Calculated properties

Q: What does MS-PBEl give for In4Sb3Se in I-42m, No. 121?
A: The density of states within about 0.4 eV of the Fermi level is 0.290 states/eV per atom.

Q: What does r²SCAN give for Ru2CoAl3 in I4/mmm?
A: The density of states within about 0.4 eV of the Fermi level is 0.635 states/eV per atom.

Task: estimate the SevenNet-l3i5 (machine-learned potential) result for the (010) surface of Au3In2Bi in Cmcm, No. 63 (7.7 Å thin film).
Answer: surface energy 0.41 J/m2

Task: estimate the r2SCAN+rVV10+SOC result for a sodium dopant on a calcium site (Na_Ca) in Ca2RuZn3 in R-3m, No. 166 (site fraction 1/8).
Answer: substitution energy 0.72 eV